When Au on the Ir site (Au_Ir) (next to 6 Ir, 2 Ru and 5 Si) in Ir3RuSi2 in Pmc2_1 (1 of 12 replaced) is calculated with TM, the electronic density of states near the Fermi level (within about 0.4 eV) is 0.501 states/eV per atom.
When a neutral Mg vacancy (V_Mg) (next to 12 Mg, 1 Ni and 1 Sr) in Mg11NiSr in C2/m (52 atoms/cell) is calculated with PBEsol, the electronic density of states near the Fermi level (within about 0.4 eV) is 0.549 states/eV per atom.